When Si surface vacancy on MoSi2(112) (C11b, Si-terminated) (as-cleaved surface cell kept, top atoms shifted to the lowest minimum found) is calculated with r2SCAN (remark: not checked against measurements; may depend on the cell's size; this form of the face wouldn't be stable in equilibrium), the harmonic TST attempt frequency for the [11-1] hop is 33 THz and the magnitude of the imaginary frequency at the saddle point, along [11-1] is 3.3 THz.